Simulation summary

[PBEsol+SOC] AlCoRuZr (F-43m): density of states within about 0.2 eV of the Fermi level = 0.164 states/eV per atom
[r2SCAN meta-GGA] Heusler GdInPd2, +2% equibiaxial strain in (001), other strain components zero: density of states within about 0.2 eV of the Fermi level = 0.543 states/eV per atom, mean Fermi velocity = 6.568 10⁵ m/s, spin polarisation near the Fermi level = 1.68 %, largest spin moment on one atom = 7.123 μB, energy relative to the unstrained cell = 10.77 meV/atom, mean in-plane stress, positive in tension = 4.223 GPa